r2SCAN+rVV10 run on C28H16N10NiS4 (I-4) finished: shortest C–H bond length = 1.08 Å, closest N–N contact distance = 1.30 Å, shortest C–N bond length = 1.32 Å, closest C–C contact distance = 1.38 Å, shortest C–S bond length = 1.74 Å, shortest Ni–N bond length = 2.04 Å
r²SCAN run on orthorhombic Sr3ZnIn2 (Cmmm) finished: shortest Sr–Zn bond length = 3.38 Å, shortest Sr–In bond length = 3.48 Å
r²SCAN run on hexagonal Hf2GeP (P63/mmc) finished: shortest Hf–P bond length = 2.61 Å, shortest Hf–Ge bond length = 2.74 Å
r²SCAN run on rhombohedral Mn3Rh3Se8 (R-3m) finished: shortest Mn–Se bond length = 2.49 Å, shortest Rh–Se bond length = 2.50 Å
r²SCAN run on tetragonal CaCu6As2 (P4/mmm) finished: shortest Cu–As bond length = 2.40 Å, closest Cu–Cu contact distance = 2.49 Å, shortest Ca–As bond length = 3.18 Å
r²SCAN run on monoclinic Zr3Co2Si7 (P2/m) finished: shortest Co–Si bond length = 2.16 Å, closest Si–Si contact distance = 2.34 Å, shortest Zr–Si bond length = 2.76 Å
r2SCAN+rVV10 run on triclinic C6H16Br6N4O4Re (P-1) finished: shortest H–O bond length = 0.97 Å, shortest N–H bond length = 1.03 Å, shortest H–C bond length = 1.08 Å, shortest N–C bond length = 1.34 Å, shortest H–Br bond length = 2.40 Å, shortest Re–Br bond length = 2.52 Å
r2SCAN+rVV10 run on monoclinic C8H16MnN6O8 (P21/c) finished: shortest O–H bond length = 0.98 Å, shortest N–H bond length = 1.01 Å, shortest C–N bond length = 1.16 Å, shortest C–O bond length = 1.27 Å, closest C–C contact distance = 1.39 Å, shortest Mn–N bond length = 2.16 Å